{"compound": "CsKPtF6", "space_group": "P-31c", "method": "r²SCAN", "average Cs Bader charge [e]": 0.96, "average K Bader charge [e]": 0.91, "average Pt Bader charge [e]": 2.02, "average F Bader charge [e]": -0.65}
{"compound": "Sr2CuO2(CO3)", "space_group": "I-42m", "method": "r2SCAN+U", "average Sr Bader charge [e]": 1.63, "average Cu Bader charge [e]": 1.10, "average C Bader charge [e]": 2.36, "average O Bader charge [e]": -1.34}
{"compound": "monoclinic SrGaSn3", "space_group": "No. 12", "method": "r²SCAN", "average Sr Bader charge [e]": 1.37, "average Ga Bader charge [e]": -0.23, "average Sn Bader charge [e]": -0.38}
{"compound": "orthorhombic Zr3TlS", "space_group": "No. 63", "method": "r²SCAN", "average Zr Bader charge [e]": 1.17, "average Tl Bader charge [e]": -1.66, "average S Bader charge [e]": -1.86}
{"compound": "HfSb", "space_group": "P213", "method": "r²SCAN", "average Hf Bader charge [e]": 1.24, "average Sb Bader charge [e]": -1.24}
{"compound": "tetragonal Rh4Zn3As", "space_group": "No. 123", "method": "r²SCAN", "average Rh Bader charge [e]": -0.42, "average Zn Bader charge [e]": 0.51, "average As Bader charge [e]": 0.13}
{"compound": "Ti4Mn3Co", "space_group": "P4/mmm", "method": "r²SCAN", "average Ti Bader charge [e]": 1.17, "average Mn Bader charge [e]": -1.12, "average Co Bader charge [e]": -1.31}
{"compound": "monoclinic ordered CdI0.5Cl1.5", "space_group": "No. 12", "method": "r2SCAN+rVV10", "average Cd Bader charge [e]": 1.13, "average I Bader charge [e]": -0.39, "average Cl Bader charge [e]": -0.62}
{"compound": "C19H15BrN2O", "space_group": "P-1", "method": "r2SCAN+rVV10", "average C Bader charge [e]": 0.09, "average H Bader charge [e]": 0.15, "average O Bader charge [e]": -1.23, "average N Bader charge [e]": -1.31, "average Br Bader charge [e]": -0.10}
{"compound": "tetragonal HfRh4Zn2Al", "space_group": "No. 123", "method": "r²SCAN", "average Hf Bader charge [e]": 1.74, "average Rh Bader charge [e]": -1.10, "average Zn Bader charge [e]": 0.36, "average Al Bader charge [e]": 1.95}
{"compound": "Sr6FeN5", "space_group": "P63/mcm", "method": "r²SCAN", "average Sr Bader charge [e]": 1.40, "average Fe Bader charge [e]": 0.79, "average N Bader charge [e]": -1.84}
{"compound": "orthorhombic LiCrAsO", "space_group": "No. 51", "method": "r²SCAN", "average Li Bader charge [e]": 0.89, "average Cr Bader charge [e]": 1.31, "average As Bader charge [e]": -0.88, "average O Bader charge [e]": -1.32}
{"compound": "dehydrated natrolite (Na2Al2Si3O10)", "space_group": "No. 5", "method": "r²SCAN", "average Na Bader charge [e]": 0.91, "average Al Bader charge [e]": 2.58, "average Si Bader charge [e]": 3.33, "average O Bader charge [e]": -1.70}
{"compound": "Ag2Ni2AsO6", "space_group": "C2/m", "method": "r2SCAN+U", "average Ag Bader charge [e]": 0.70, "average Ni Bader charge [e]": 1.36, "average As Bader charge [e]": 2.79, "average O Bader charge [e]": -1.15}
{"compound": "monoclinic C6H18F4GeP2", "space_group": "No. 14", "method": "r2SCAN+rVV10", "average Ge Bader charge [e]": 2.26, "average C Bader charge [e]": -0.72, "average P Bader charge [e]": 1.87, "average H Bader charge [e]": 0.08, "average F Bader charge [e]": -0.77}
{"compound": "tetragonal Nb2Rh2GaBi", "space_group": "No. 122", "method": "r²SCAN", "average Nb Bader charge [e]": 1.30, "average Rh Bader charge [e]": -1.29, "average Ga Bader charge [e]": 0.12, "average Bi Bader charge [e]": -0.15}
{"compound": "CaEuAu2Ge2", "space_group": "Imm2", "method": "r²SCAN", "average Ca Bader charge [e]": 1.41, "average Eu Bader charge [e]": 1.36, "average Au Bader charge [e]": -1.02, "average Ge Bader charge [e]": -0.36}
{"compound": "orthorhombic KSbF4", "space_group": "No. 59", "method": "r²SCAN", "average K Bader charge [e]": 0.91, "average Sb Bader charge [e]": 2.21, "average F Bader charge [e]": -0.78}
{"compound": "orthorhombic Sc6MgIr5", "space_group": "No. 71", "method": "r²SCAN", "average Sc Bader charge [e]": 1.57, "average Mg Bader charge [e]": 1.41, "average Ir Bader charge [e]": -2.17}
{"compound": "monoclinic Ba2SnF8", "space_group": "No. 12", "method": "r²SCAN", "average Ba Bader charge [e]": 1.75, "average Sn Bader charge [e]": 2.85, "average F Bader charge [e]": -0.79}
{"compound": "monoclinic La4GaTeS2", "space_group": "No. 10", "method": "r2SCAN+rVV10", "average La Bader charge [e]": 1.52, "average Ga Bader charge [e]": -1.68, "average Te Bader charge [e]": -1.38, "average S Bader charge [e]": -1.51}
{"compound": "cubic ScFe5", "space_group": "No. 216", "method": "r²SCAN", "average Sc Bader charge [e]": 1.52, "average Fe Bader charge [e]": -0.30}
{"compound": "monoclinic Li4BeCl6", "space_group": "No. 9", "method": "r²SCAN", "average Li Bader charge [e]": 0.91, "average Be Bader charge [e]": 1.72, "average Cl Bader charge [e]": -0.89}
{"compound": "orthorhombic Ba4Pd3Zn", "space_group": "No. 25", "method": "r²SCAN", "average Ba Bader charge [e]": 1.11, "average Pd Bader charge [e]": -1.26, "average Zn Bader charge [e]": -0.68}